hexagonal Ti$_4$ZnAlN$_2$ (P$\bar{6}$m2) by r2SCAN => quadrupole coupling size (Al) 14.7 MHz, highest NQR line (Al) 4.42 MHz, field gradient Vzz (N) 0.10 ×10²¹ V/m², field gradient's asymmetry (N) 0.00, quadrupole coupling size (N) 0.052 MHz, highest NQR line (N) 0.039 MHz
orthorhombic Al1 S9 Sb1 Y4 (Aea2, no. 41) by r2SCAN => quadrupole coupling size (Sb) 338 MHz, highest NQR line (Sb) 94.8 MHz
GeV4Se4S4 (F-43m) by r2SCAN => quadrupole coupling size (S) 21.0 MHz, highest NQR line (S) 10.5 MHz
Zr3Tc2Cu (P4/mmm) by r2SCAN => quadrupole coupling size (Cu) 12.9 MHz, highest NQR line (Cu) 6.44 MHz
orthorhombic ZrTiC (Pmmn) by r2SCAN => quadrupole coupling size (Ti) 32.1 MHz, highest NQR line (Ti) 6.84 MHz, field gradient Vzz (C) -0.34 ×10²¹ V/m², field gradient's asymmetry (C) 0.77
monoclinic Cs$_2$NaAu$_2$ (C2/c) by r2SCAN => quadrupole coupling size (Na) 2.13 MHz, highest NQR line (Na) 1.23 MHz
CsLu(BH4)4 (I41/a) by r2SCAN => quadrupole coupling size (Lu) 226 MHz, highest NQR line (Lu) 48.4 MHz, field gradient Vzz (B) -0.73 ×10²¹ V/m², field gradient's asymmetry (B) 0.20, quadrupole coupling size (B) 0.714 MHz, highest NQR line (B) 0.359 MHz
tetragonal NaCu$_2$AmF$_8$ (I422) by r2SCAN+U => quadrupole coupling size (Cu) 85.9 MHz, highest NQR line (Cu) 43.0 MHz, field gradient Vzz (F) 8.09 ×10²¹ V/m², field gradient's asymmetry (F) 0.34
monoclinic RbAg$_2$PSe$_2$S$_2$ (C2) by r2SCAN+rVV10 => quadrupole coupling size (S) 31.0 MHz, highest NQR line (S) 16.3 MHz
monoclinic Ba$_4$Fe$_2$WMoO$_{12}$ (C2) by r2SCAN+U => quadrupole coupling size (Mo) 1.30 MHz, highest NQR line (Mo) 0.389 MHz
HfZrTiNiPd3As4 (Pm) by r2SCAN => quadrupole coupling size (Zr) 11.1 MHz, highest NQR line (Zr) 3.30 MHz, field gradient Vzz (Ti) -1.64 ×10²¹ V/m², field gradient's asymmetry (Ti) 0.40, quadrupole coupling size (Ti) 9.80 MHz, highest NQR line (Ti) 2.06 MHz
tetragonal La$_2$MgAg (P4/mmm) by r2SCAN => quadrupole coupling size (Mg) 2.68 MHz, highest NQR line (Mg) 0.805 MHz, field gradient Vzz (Ag) -2.94 ×10²¹ V/m², field gradient's asymmetry (Ag) 0.00
Cs2NaZrBr6 (Fm-3m) by r2SCAN+rVV10 => quadrupole coupling size (Na) 0.182 MHz, highest NQR line (Na) 0.091 MHz, field gradient Vzz (Zr) 11.2 ×10²¹ V/m², field gradient's asymmetry (Zr) 0.18, quadrupole coupling size (Zr) 47.6 MHz, highest NQR line (Zr) 14.2 MHz
trigonal Rb$_3$Li$_2$TiF$_9$ (P$\bar{3}$m1) by r2SCAN => quadrupole coupling size (Ti) 0.804 MHz, highest NQR line (Ti) 0.172 MHz
orthorhombic CaNiO(AsO$_4$) (P2$_1$2$_1$2$_1$) by r2SCAN+U => quadrupole coupling size (Ni) 11.6 MHz, highest NQR line (Ni) 6.10 MHz, field gradient Vzz (As) 5.27 ×10²¹ V/m², field gradient's asymmetry (As) 0.96, quadrupole coupling size (As) 39.6 MHz, highest NQR line (As) 22.7 MHz
ScTc2Be9 (P63/mmc) by r2SCAN => quadrupole coupling size (Tc) 10.4 MHz, highest NQR line (Tc) 1.74 MHz
tetragonal ZrMn$_4$As$_2$ (P4$_2$/mnm) by r2SCAN => quadrupole coupling size (Mn) 33.5 MHz, highest NQR line (Mn) 9.95 MHz, field gradient Vzz (As) 4.27 ×10²¹ V/m², field gradient's asymmetry (As) 0.10, quadrupole coupling size (As) 32.1 MHz, highest NQR line (As) 16.1 MHz
Ca2CoFeO6 (P-1) by r2SCAN+U => quadrupole coupling size (Co) 137 MHz, highest NQR line (Co) 29.4 MHz, field gradient Vzz (Fe) 3.02 ×10²¹ V/m², field gradient's asymmetry (Fe) 0.10
tetragonal La$_2$MgGe$_2$ (P4/mbm) by r2SCAN => quadrupole coupling size (Mg) 1.27 MHz, highest NQR line (Mg) 0.381 MHz, field gradient Vzz (Ge) -10.0 ×10²¹ V/m², field gradient's asymmetry (Ge) 0.85, quadrupole coupling size (Ge) 47.5 MHz, highest NQR line (Ge) 7.43 MHz
Ba2Au7As (P-4m2) by r2SCAN => quadrupole coupling size (As) 82.4 MHz, highest NQR line (As) 41.2 MHz
tetragonal Sc$_2$MoInC (P4/mmm) by r2SCAN => quadrupole coupling size (Mo) 17.1 MHz, highest NQR line (Mo) 5.12 MHz, field gradient Vzz (In) -3.75 ×10²¹ V/m², field gradient's asymmetry (In) 0.00, quadrupole coupling size (In) 70.1 MHz, highest NQR line (In) 11.7 MHz
tetragonal CsZnIn$_2$Cl$_5$ (I4/mcm) by r2SCAN+rVV10 => quadrupole coupling size (Zn) 4.44 MHz, highest NQR line (Zn) 1.33 MHz, field gradient Vzz (In) -3.48 ×10²¹ V/m², field gradient's asymmetry (In) 0.51, quadrupole coupling size (In) 65.0 MHz, highest NQR line (In) 10.6 MHz
trigonal MgAg$_2$ZnIn (P3m1) by r2SCAN => quadrupole coupling size (Zn) 14.3 MHz, highest NQR line (Zn) 4.30 MHz, field gradient Vzz (In) -13.2 ×10²¹ V/m², field gradient's asymmetry (In) 0.00, quadrupole coupling size (In) 246 MHz, highest NQR line (In) 41.0 MHz
monoclinic Y$_4$Pd$_2$InGe$_4$ (C2/m) by r2SCAN => quadrupole coupling size (In) 125 MHz, highest NQR line (In) 20.5 MHz
orthorhombic BaY$_2$CuO$_5$ (Pnma) by r2SCAN+U => quadrupole coupling size (Cu) 71.6 MHz, highest NQR line (Cu) 35.8 MHz
MgTi4AlN2 (P-6m2) by r2SCAN => quadrupole coupling size (Al) 15.1 MHz, highest NQR line (Al) 4.52 MHz, field gradient Vzz (N) 0.08 ×10²¹ V/m², field gradient's asymmetry (N) 0.00, quadrupole coupling size (N) 0.040 MHz, highest NQR line (N) 0.030 MHz
tetragonal NpI$_4$Cl (I4/m) by r2SCAN+rVV10 => quadrupole coupling size (Cl) 16.0 MHz, highest NQR line (Cl) 8.19 MHz
hexagonal Y$_5$Bi$_3$S (P6$_3$/mcm) by r2SCAN+rVV10 => quadrupole coupling size (S) 4.31 MHz, highest NQR line (S) 2.15 MHz
tetragonal HfTaSn (I4/mmm) by r2SCAN => quadrupole coupling size (Ta) 1234 MHz, highest NQR line (Ta) 264 MHz, field gradient Vzz (Sn) -2.84 ×10²¹ V/m², field gradient's asymmetry (Sn) 0.00
monoclinic Rb$_2$Al$_2$P$_2$O (C2/m) by r2SCAN => quadrupole coupling size (O) 2.94 MHz, highest NQR line (O) 0.853 MHz
tetragonal Pd$_5$AlSb (P4/mmm) by r2SCAN => quadrupole coupling size (Sb) 94.3 MHz, highest NQR line (Sb) 28.3 MHz
tetragonal Ru$_3$AlGe$_2$ (P4/mmm) by r2SCAN => quadrupole coupling size (Ge) 3.65 MHz, highest NQR line (Ge) 0.608 MHz